Computed values

We ran r2SCAN on Mg3SSe2 [Immm] (at 5 GPa) and found that its unit-cell edge length a is 3.720 angstrom, its unit-cell edge length b is 5.269 angstrom, its lattice constant c is 11.17 angstrom, its volumetric mass density is 3.987 g/cm^3, its mean nearest-neighbour distance is 2.601 angstrom and its distance from sulfur to the closest atom in its first coordination shell is 2.567 angstrom.